Task: estimate the r2SCAN result for the (110) facet of tetragonal ordered Sr0.5Ca2.5Zn2 (P4/mmm) (thickness t = 5.2 Å) (remark: doubtful).
Answer: N(E) within ~0.2 eV of E_F 0.818 states/eV per atom